When cubic ZrC ((110) biaxial strain, ε = +1.5%) is calculated with DFT (PBEsol), the lowest optical phonon at the zone centre (negative if imaginary) is 398.2 cm⁻¹.
We ran SevenNet-l3i5 (machine-learned potential) on LaTiRh$_{2}$Zn intermetallic (space group #119) (using the LaTiPt$_{2}$Zn cell parameters) (remark: without LO-TO splitting) and found that its highest zone-center phonon is 197 cm⁻¹.